Simulation summary

[RPBE] interstitial O at the asymmetric 61.9° grain boundary (1 -5 5)/(-7 -1 1) (Σ17) in bcc Mo, site ranked 2 of 60 from the most stable by a learned potential, 0.71 solute atoms per nm² (remark: not checked against measurements): ΔE_seg (reference: solute at its most stable site in bulk Mo, negative = favourable) = -2.30 eV